Formula & Space group & Case & Functional & Remark & Result \\
\hline
TaIrCo6 & P4/mmm & neutral Ir-on-Ta antisite defect, 32-atom cell & EV93 & - & DOS near E_F (about ±0.4 eV) 1.193 states/eV per atom; spin polarisation in the vicinity of the Fermi level -38.09 %; total magnetization of the cell 33.99 μB; maximum local spin moment 1.543 μB \\
La2Au3Zn4Ga & P-4m2 & - & r2SCAN+SOC & - & DOS near E_F (about ±0.4 eV) 0.571 states/eV per atom \\
La3RhAl3Ge2 & P31m & neutral Al-on-Ge antisite defect, 27-atom cell & BEEF-vdW & - & DOS near E_F (about ±0.4 eV) 0.502 states/eV per atom \\
In4N3As & Cm & Si substituting for In (next to 4 N), 1 in 16 & DFT (PBEsol) & doubtful: this method may have relaxed the cell to another structure than the given one & DOS near E_F (about ±0.4 eV) 0.177 states/eV per atom \\
SrRh6SbAs3 & P-6m2 & neutral Sb-on-Rh antisite defect (11-fold site), 33-atom cell & mBEEF & - & DOS near E_F (about ±0.4 eV) 0.495 states/eV per atom \\
LuLi2Ag3 & P-3m1 & - & SOGGA & - & DOS near E_F (about ±0.4 eV) 0.467 states/eV per atom \\
Ag2In & P-62m & Cd at the In position (site 1 of 2), 1 in 9 & DFT (r2SCAN) & doubtful: the k-mesh, or the interpolation on it, may be too coarse & DOS near E_F (about ±0.4 eV) 0.245 states/eV per atom \\
Fe3Pt4Ni5 & P-4m2 & neutral interstitial C, 48-atom cell & DFT (r2SCAN) & - & DOS near E_F (about ±0.4 eV) 0.653 states/eV per atom; spin polarisation in the vicinity of the Fermi level -56.55 %; total magnetization of the cell 60.1 μB; maximum local spin moment 3.422 μB \\